Calculated properties

- ordered Sr0.25Ca0.75Sb2 in Cm, monoclinic: r2SCAN density of states within about 0.4 eV of the Fermi level 0.267 states/eV per atom, shear modulus (Hill average) 20.85 GPa, Young's modulus (Hill average) 52.28 GPa, highest zone-centre vibration of the computed cell 187.8 cm⁻¹, energy of mixing from SrSb2 and CaSb2 in the P21/m structure 4.962 meV/atom, Poisson's ratio (Hill average) 0.254
- Ca3FeNb2O9 in P-3m1, trigonal: AM05+SOC density of states within about 0.4 eV of the Fermi level 0.346 states/eV per atom, largest spin moment on one atom 1.839 μB, largest orbital moment on one atom, in size 0.078 μB
- ordered MnFeHf0.5Zr0.5Si2 in C222, orthorhombic: AM05 density of states within about 0.4 eV of the Fermi level 0.692 states/eV per atom, spin polarisation near the Fermi level -27.98 %, largest spin moment on one atom 2.265 μB
- Hf3Ti5In2 in C2: PBEsol density of states within about 0.4 eV of the Fermi level 1.220 states/eV per atom, shear modulus (Hill average) 40.79 GPa, Young's modulus (Hill average) 109.2 GPa, highest zone-centre vibration of the computed cell 230.7 cm⁻¹, energy of mixing from Ti4In and Hf4In in the Immm structure 19.30 meV/atom, Poisson's ratio (Hill average) 0.338